{"formula": "ordered W₀.₂₅Mo₀.₇₅S₂", "sg": "Pmm2", "case": "point defect Vac_S⁰ (site 1 of 4), periodic cell with 24 atoms", "xc": "HSE06@PBE", "calculated widest DOS gap near the Fermi level EF [eV]": 0.877, "calculated HOMO-LUMO gap [eV]": 0.877}
{"formula": "LiTi₂O₄", "sg": "Imm2", "case": "(010) facet, film 8.0 angstroms in thickness", "xc": "DFT (PBEsol)", "N(E) within ~0.2 eV of EF [states/eV per atom]": 0.306}
{"formula": "orthorhombic tantalum(V) nitride", "case": "(001) facet, film 10.2 angstroms in thickness", "xc": "WC", "CBM depth below vacuum [eV]": 3.5}
{"formula": "HfMoFe₂Sb₂", "sg": "R3m", "xc": "RPBE+U", "average electron effective mass [m0]": 0.43}
{"formula": "trirutile cobalt antimonate", "case": "(100) facet, film 7.0 angstroms in thickness", "xc": "DFT (PBEsol)", "surface formation energy [J m⁻²]": 1.3}
{"formula": "YAlO3", "sg": "R-3c", "case": "Cd substituting for Al, 25% Cd", "xc": "mBJ", "net spin magnetic moment per cell [Bohr magnetons]": 1, "max. atomic spin moment ms [Bohr magnetons]": 0.162}
{"formula": "InN (indium nitride)", "case": "(112̄0) facet, film 7.1 angstroms in thickness", "xc": "PW91", "remark": "doubtful: it includes the strain energy of another functional's geometry", "surface formation energy [J m⁻²]": 1.3}
{"formula": "CrOBr (chromium oxybromide)", "sg": "Pmmn", "case": "point defect Vac_O⁰, supercell size: 24 atoms, reference: pure elements", "xc": "rev-vdW-DF2", "defect formation enthalpy ΔHf [eV]": 4.9}
{"formula": "Ag₂ZnSiO₄", "sg": "Pc", "case": "point defect Ga_Si, 1 of 4 replaced", "xc": "optB88-vdW", "calculated widest DOS gap near the Fermi level EF [eV]": 0.631, "calculated HOMO-LUMO gap [eV]": 0.000}
{"formula": "CaZn₂As₂", "sg": "P3̄m1", "case": "(101̄1) facet, film 9.7 angstroms in thickness", "xc": "DFT (PBEsol)", "remark": "doubtful: it includes the strain energy of another functional's geometry", "surface formation energy [J m⁻²]": 0.8}
{"formula": "L11 CoPt", "sg": "R-3m", "case": "(10-10) surface, 5.5 Å film", "xc": "PET-OMat-S (machine-learned potential)", "surface formation energy [J m⁻²]": 2.1}
{"formula": "CdHgTe2", "sg": "P3m1", "case": "neutral Te-on-Cd antisite, 36-atom cell, from the pure elements", "xc": "DFT (PBEsol)", "defect formation enthalpy ΔHf [eV]": 2.1}
{"formula": "LiRh2As", "sg": "Fm-3m", "case": "(110) surface, 10.3 Å film", "xc": "BLYP", "work function [eV]": 3.7}
{"formula": "TiSi (titanium monosilicide)", "case": "(001)-cut slab, t ≈ 10 Å, outermost Si atoms replaced with Cu", "xc": "DFT-LDA", "average nearest-neighbour interatomic distance [Å]": 2.419, "z_max − z_min of the atomic positions [Å]": 8.772, "nearest-neighbor distance between a substituted site and the rest of the film [Å]": 2.307}
{"formula": "Hf₃WAl₂C₂", "sg": "P3m1", "case": "point defect Wᵢ⁰, supercell size: 32 atoms, reference: pure elements", "xc": "r2SCAN meta-GGA", "defect formation enthalpy ΔHf [eV]": 2.0}
{"formula": "Fe5Co4Ni", "sg": "P4/mmm", "xc": "SevenNet-l3i5 (machine-learned potential)", "remark": "doubtful: it relaxed to a cell whose proportions differ from the given one's by over 8%", "C44 [GPa]": 130.4}